Computed values

Formula  Case  Method  Remark  Result
AlCl₃ on unpassivated, bare Ru(101̄0)  coverage 1.09 per nm², intact  r²SCAN+rVV10  -  net Bader charge of the adsorbate 0.14 e; ΔΦ 0.01 eV
HCO adsorbed on Mo(110) precovered with 1.7 (CH3)3CN per nm²  1.75 nm² cell  rev-vdW-DF2  -  net Bader charge of the adsorbate -1.22 e; Δφ on adsorption -0.03 eV; wavenumber of the stiffest harmonic adsorbate mode 2923 1/cm
Ta((CH3)3CNH)(NH) adsorbed on N-terminated ε-TaN(10-11)  -  rev-vdW-DF2  -  net Bader charge of the adsorbate -0.41 e; ΔWF on adsorption, 1.12 nm² per adsorbate -0.88 eV; wavenumber of the stiffest harmonic adsorbate mode 3347 1/cm
PCl₃ precursor or reactant on a fluorinated α-Al₂O₃(0001) surface with 15.3 bridging fluorine atoms per nm²  coverage 0.73 per nm², intact  r²SCAN+rVV10  -  net Bader charge of the adsorbate 0.02 e; adsorbate-induced shift of the vacuum level -0.13 eV
CH₃C(O)₂CHC(CH₂)O_ads on rhodium (211)  -  rev-vdW-DF2  -  net Bader charge of the adsorbate -1.32 e; ΔWF on adsorption, 1.07 nm² per adsorbate -0.33 eV; wavenumber of the stiffest harmonic adsorbate mode 3095 1/cm
Ti(CH3CH(CH3)OH)(CH3CH(CH3)O)(NH) adsorbed on N/Ti-terminated TiN(100)  -  rev-vdW-DF2  some starts fell apart, so it may be short-lived  net Bader charge of the adsorbate -0.21 e; ΔWF on adsorption, 1.34 nm² per adsorbate -0.42 eV; wavenumber of the stiffest harmonic adsorbate mode 3419 1/cm
SiHCl3 adsorbed on dried amorphous SiO2, with strained, exposed Si and 1.4 free OH per nm²  coverage 0.69 per nm², intact  r²SCAN+rVV10  one small patch, and a learned potential made the glass; the surface is metastable, as it has a lower form; at best metastable, as a reacted form is lower in r2SCAN+rVV10  net Bader charge of the adsorbate 0.02 e; adsorbate-induced shift of the vacuum level -0.13 eV
CCC on the Al/Ir-terminated (110) surface of IrAl  -  rev-vdW-DF2  -  net Bader charge of the adsorbate -0.88 e; ΔWF on adsorption, 1.02 nm² per adsorbate -0.01 eV; wavenumber of the stiffest harmonic adsorbate mode 1507 1/cm
NbCl₅ on unpassivated, bare Ir(111)  coverage 0.98 per nm², intact  r²SCAN+rVV10  -  net Bader charge of the adsorbate -0.33 e; ΔΦ 0.13 eV
SiH₂Cl on the Si/Ti-terminated (0001) surface of Ti₅Si₃  -  rev-vdW-DF2  the program warned about an electronic state  net Bader charge of the adsorbate -0.79 e; ΔWF on adsorption, 1.44 nm² per adsorbate 0.01 eV; wavenumber of the stiffest harmonic adsorbate mode 1869 1/cm
Al(CH₃)_ads on platinum (111)  -  rev-vdW-DF2  -  net Bader charge of the adsorbate 1.44 e; ΔWF on adsorption, 1.29 nm² per adsorbate -0.45 eV; wavenumber of the stiffest harmonic adsorbate mode 3030 1/cm
GaMe3 adsorbed on Si(100)-(2×1), with one OH and one H on each dimer, and every OH on the same side of the row  coverage 0.85 per nm², intact  r²SCAN+rVV10  -  net Bader charge of the adsorbate -0.04 e; adsorbate-induced shift of the vacuum level 0.38 eV
surface-bound BC on aluminum-terminated RuAl(100)  -  rev-vdW-DF2  -  net Bader charge of the adsorbate -2.27 e; ΔWF on adsorption, 1.07 nm² per adsorbate 0.54 eV; wavenumber of the stiffest harmonic adsorbate mode 1469 1/cm
SiHCl_ads on nickel (111)  -  rev-vdW-DF2  some starts fell apart, so it may be short-lived  net Bader charge of the adsorbate 0.29 e; ΔWF on adsorption, 0.85 nm² per adsorbate -0.17 eV; wavenumber of the stiffest harmonic adsorbate mode 2112 1/cm
C₂H₆ on NH₂/NH-covered amorphous Si₃N₄ (4.3 and 4.3 per nm², respectively)  coverage 0.86 per nm², intact  r²SCAN+rVV10  one small patch, and a learned potential made the glass; the surface is metastable, as it has a lower form  net Bader charge of the adsorbate -0.01 e; adsorbate-induced shift of the vacuum level 0.06 eV